DFT results

crystal & case & method & remark & result \\
\hline
elementary step AlH(CH3)2I* + TiI3* → Ti(CH3)I3* + AlH(CH3)I* on Al-terminated Al3Ti(110) & - & rev-vdW-DF2 & - & length of the breaking Al-C bond in the transition state 2.30 angstrom; forming C-Ti bond distance at the TS 2.92 angstrom; magnitude of the imaginary frequency at the transition state in the rigid-slab approximation 164 cm^-1; net adsorbate charge at the transition state from Bader analysis -2.32 e; ΔZPE‡ (forward) -0.01 eV \\
the reaction Al(C2H5)2* → Al(C2H5)* + C2H5* on Al-terminated θ-CuAl2(001) & - & rev-vdW-DF2 & - & length of the breaking Al-C bond in the transition state 2.77 angstrom; magnitude of the imaginary frequency at the transition state in the rigid-slab approximation 51 cm^-1; net adsorbate charge at the transition state from Bader analysis -0.25 e; ΔZPE‡ (forward) 0.00 eV \\
reaction Al(CH3)3* → Al(CH3)2* + CH3* on Al/Ni-terminated NiAl(110) precovered with 7.5 CH3 per nm² & supercell area of 0.94 nm² & rev-vdW-DF2 & the barrier may be too high, as the path starts above the reactants' lowest state; the saddle has no imaginary mode on a rigid slab & length of the breaking Al-C bond in the transition state 2.19 angstrom; net adsorbate charge at the transition state from Bader analysis -0.18 e; ΔZPE‡ (forward) 0.05 eV \\
the reaction AlH(CH3)2* → AlH(CH3)* + CH3* on Al-terminated RuAl(100) & - & rev-vdW-DF2 & the saddle has no imaginary mode on a rigid slab & length of the breaking Al-C bond in the transition state 2.68 angstrom; net adsorbate charge at the transition state from Bader analysis -0.57 e; ΔZPE‡ (forward) -0.02 eV \\